ωB97M-V/C-PCM//B3LYP-D4 run on the aqueous cleavage of the Y-O bond of YF2(H2O)-OY(OH)2(H2O) (a cluster model of Y2O3) by HF, 3 further explicit waters, etchant at 1 mol/L, an alternative to the lowest path found, a path on which the metal first binds the new group (remark: this method missed its lab check; the metal has fewer neighbors than in many solids, so may react far more easily than its film; the metal may hold too few waters; ωB97M-V's barriers on metals are below measured ones; forms with a further bridge, which can be much lower, were left out) finished: free energy of activation ΔG_act (25 °C, max. rise from reactants or any prior minimum) = 79.8 kJ mol⁻¹
DFT (r2SCAN) run on a-InGaZnO (In:Ga:Zn = 1:1:2), O atom (bonded to 1 Ga and 2 Zn; 3.51 Å from the defect) at interstitial H (charge -1; as a hydroxyl; nearest metals Ga at 2.4 Å, In at 2.6 Å, Zn at 2.9 Å, Ga at 3.1 Å and Ga at 3.3 Å) (remark: such values missed their lab check; a learned potential made the glass; metals trap two of the electrons, and in HSE06 such forms are almost never as stable as charge +1; includes a lasting rearrangement of the glass) finished: ¹⁷O quadrupole coupling constant (C_Q) = 4.14 MHz, quadrupole asymmetry parameter η = 0.26
DFT (r2SCAN) run on corundum (alumina), oxygen–silicon defect pair (O_i–Si_Al), defect charge of +1 finished: Bader charge of one Al atom 3.3 Å from the defect center = 2.51 e
r²SCAN ΔSCF on HSE06 geometries run on amorphous SiO2 on amorphous InGaZnO4, Si atom (bonded to 1 H at 1.53 Å and 3 O at 1.60 to 1.61 Å; bonded to the added H; 1.2 Å into the amorphous SiO2 from the interface) at an O vacancy with added H (charge +1; 0.4 Å into the amorphous SiO2 from the interface) in a stack (remark: atoms' shifts narrowly missed their lab check; one small model of the interface; the frozen core made Si's shifts 12% too large in test molecules) finished: Si 2p XPS peak shift toward higher binding energy from the average position inside the amorphous SiO2 before the defect is introduced = -0.35 eV